Computed values

rev-vdW-DF2//r²SCAN+rVV10 gives PH3 adsorbed on clean silicon (100) surface with p(2×2) ordering of buckled dimers (1.18 nm² cell) (remark: this method missed its lab check on desorption) a non-dissociative adsorption energy (negative if bound) of -1.13 eV. RPBE predicts that diffusion of Mo-site Sn via Mo vacancies in body-centered cubic molybdenum (path: the lowest for long-range travel) has a migration energy ΔEm of 1.62 eV. r2SCAN predicts that an H atom (neighbours Ga at 1.71 Å (which has 2 O), Ga at 1.77 Å (3 O); nearest O at 2.70 and 2.72 Å) at an O vacancy holding one H (charge 0; as H on metal; the missing O was bonded to 2 Ga and 1 Zn; nearest metals Ga at 1.7 Å, Ga at 1.8 Å, Zn at 3.1 Å, Zn at 3.4 Å and In at 3.8 Å) in underdense amorphous InGaZnO4 of density 5.24 g/cm³ (remark: not checked against measurements; a learned potential made the glass; this form is never the stable one in HSE06) has a Fermi contact term of the ¹H hyperfine interaction of 100 MHz, a principal hyperfine parameter Aii of ¹H (smallest in magnitude) of 96.0 MHz, a middle eigenvalue of the ¹H hyperfine matrix (ordered by magnitude) of 99.0 MHz and a largest-magnitude eigenvalue of the ¹H hyperfine matrix of 105 MHz. rev-vdW-DF2 gives the band of the antisymmetric Mo-C stretch of C bonded to Mo and O (mixed with the skeletal bend at Hf bonded to seven O; the higher in wavenumber of 2 such; 2 modes per cell) at the reacting site after the step Mo(CO)6 → Mo(CO)5* + CO on hydroxylated monoclinic HfO2(-111), with 2.3 terminal OH and 2.3 bridging OH per nm² (1.3 nm² cell) (remark: the product may have lower forms) a mean bond length ⟨r⟩ of the stretching bonds of 1.996 angstrom.